First-principles data

- Hf3Ge2SiN8 (No. 12): SevenNet-l3i5 (machine-learned potential) (remark: doubtful: the cell and its end members may not have kept one structure) ΔE_mix vs. R-3m Ge5SiN8 and R-3m Hf5SiN8 115.2 meV per atom
- Hf2Ge3SiN8 (R-3m): GGA-PBEsol (remark: doubtful: the cell and its end members may not have kept one structure) ΔE_mix vs. R-3m Ge5SiN8 and R-3m Hf5SiN8 120.9 meV per atom